DFT results

Task: estimate the scalar-relativistic MP2 result for a neutral Ne atom interacting with a neutral Cr atom in vacuum (lowest electronic state found, relative to the separated-atom limit) (remark: not checked against measurements).
Answer: interaction energy (2.6 Å apart) 0.172 eV and interaction energy (2.8 Å apart) 0.104 eV

Q: What does scalar-relativistic ωB97M-V give for an isolated pair of neutral In and Hf atoms (lowest electronic state found, relative to the separate atoms) (remark: not checked against measurements)?
A: The interaction energy (0.9 Å apart) is 419.7 eV and the interaction energy (1 Å apart) is 263.4 eV.

Task: estimate the scalar-relativistic Hartree-Fock result for a neutral Ti atom interacting with a neutral Pd atom in vacuum (lowest electronic state found, relative to the separated-atom limit) (remark: not checked against measurements).
Answer: interaction energy (0.25 Å apart) 10395.7 eV, interaction energy (0.3 Å apart) 6849.8 eV, interaction energy (0.35 Å apart) 4593.3 eV, interaction energy (0.4 Å apart) 3213.3 eV, interaction energy (0.45 Å apart) 2315.9 eV and interaction energy (0.5 Å apart) 1709.4 eV

Q: What does scalar-relativistic MP2 give for a neutral Zn atom interacting with a neutral Sn atom in vacuum (lowest electronic state found, relative to the separated-atom limit) (remark: not checked against measurements)?
A: The interaction energy (2.4 Å apart) is -0.330 eV.

Q: What does scalar-relativistic ωB97M-V give for a neutral Si atom interacting with a neutral As atom in vacuum (lowest electronic state found, relative to the separated-atom limit) (remark: not checked against measurements)?
A: The interaction energy (0.5 Å apart) is 928.9 eV, the interaction energy (0.6 Å apart) is 531.1 eV, the interaction energy (0.7 Å apart) is 303.6 eV, the interaction energy (0.8 Å apart) is 181.8 eV, the interaction energy (0.9 Å apart) is 114.4 eV and the interaction energy (1 Å apart) is 74.64 eV.

Q: What does scalar-relativistic LDA give for a neutral Li atom interacting with a neutral Au atom in vacuum (lowest electronic state found, relative to the separated-atom limit) (remark: not checked against measurements)?
A: The interaction energy (1.5 Å apart) is 0.586 eV, the interaction energy (1.6 Å apart) is -0.926 eV and the interaction energy (1.8 Å apart) is -2.639 eV.

Q: What does scalar-relativistic CCSD(T) give for a neutral Mo atom interacting with a neutral Hg atom in vacuum (lowest electronic state found, relative to the separated-atom limit) (remark: not checked against measurements)?
A: The interaction energy (0.8 Å apart) is 728.5 eV, the interaction energy (0.9 Å apart) is 441.2 eV, the interaction energy (1 Å apart) is 274.5 eV, the interaction energy (1.1 Å apart) is 175.4 eV, the interaction energy (1.2 Å apart) is 114.8 eV and the interaction energy (1.3 Å apart) is 76.77 eV.

Q: What does scalar-relativistic LDA give for an isolated pair of neutral As and Kr atoms (lowest electronic state found, relative to the separate atoms) (remark: not checked against measurements)?
A: The interaction energy (0.7 Å apart) is 596.1 eV, the interaction energy (0.8 Å apart) is 353.3 eV, the interaction energy (0.9 Å apart) is 222.5 eV, the interaction energy (1 Å apart) is 146.0 eV, the interaction energy (1.1 Å apart) is 97.71 eV and the interaction energy (1.2 Å apart) is 65.79 eV.

Q: What does scalar-relativistic MP2 give for a neutral Ne atom interacting with a neutral Zr atom in vacuum (lowest electronic state found, relative to the separated-atom limit) (remark: not checked against measurements)?
A: The interaction energy (1.5 Å apart) is 8.708 eV, the interaction energy (1.6 Å apart) is 5.872 eV, the interaction energy (1.8 Å apart) is 2.586 eV, the interaction energy (2 Å apart) is 1.290 eV, the interaction energy (2.2 Å apart) is 0.744 eV and the interaction energy (2.4 Å apart) is 0.477 eV.

Q: What does scalar-relativistic LDA give for a neutral Ne atom interacting with a neutral Si atom in vacuum (lowest electronic state found, relative to the separated-atom limit) (remark: not checked against measurements)?
A: The interaction energy (0.8 Å apart) is 84.48 eV, the interaction energy (0.9 Å apart) is 49.21 eV, the interaction energy (1 Å apart) is 29.19 eV, the interaction energy (1.1 Å apart) is 17.69 eV, the interaction energy (1.2 Å apart) is 10.96 eV and the interaction energy (1.3 Å apart) is 6.945 eV.

Task: estimate the scalar-relativistic r2SCAN result for an isolated pair of neutral N and Ne atoms (lowest electronic state found, relative to the separate atoms) (remark: not checked against measurements).
Answer: interaction energy (1.3 Å apart) 5.855 eV, interaction energy (1.4 Å apart) 4.796 eV, interaction energy (1.5 Å apart) 3.968 eV, interaction energy (1.6 Å apart) 2.717 eV, interaction energy (1.8 Å apart) 1.251 eV and interaction energy (2 Å apart) 0.560 eV

Task: estimate the scalar-relativistic MP2 result for a neutral K atom interacting with a neutral Ga atom in vacuum (lowest electronic state found, relative to the separated-atom limit) (remark: not checked against measurements).
Answer: interaction energy (0.2 Å apart) 10953.8 eV, interaction energy (0.25 Å apart) 6701.8 eV, interaction energy (0.3 Å apart) 4321.0 eV, interaction energy (0.35 Å apart) 2936.5 eV, interaction energy (0.4 Å apart) 2092.3 eV and interaction energy (0.45 Å apart) 1540.6 eV